Rh at the Σ13 (510)[001] symmetric tilt grain boundary in bcc Mo, one solute atom per 0.76 nm² by r2SCAN (remark: only its sign was checked against measurements) -> free-surface minus interface segregation energy per solute atom (Rice-Wang, negative = embrittling), with the most stable site on either fracture surface -0.80 eV, change in the Griffith work of interfacial separation due to the solute (most stable site on either fracture surface) -0.17 J m-2